DFT-r2SCAN run on sillimanite (Al2SiO5), point defect Sn_{Al} (4-fold site), 1 in 8 (remark: doubtful: it includes the strain energy of another functional's geometry) finished: substitutional energy = 6.81 eV
DFT-PBE run on rhombohedral AuAg6 (R-3), (11-20) facet, 11.4 Å film finished: average DOS within approximately ±0.2 eV of the Fermi level = 0.284 states/eV per atom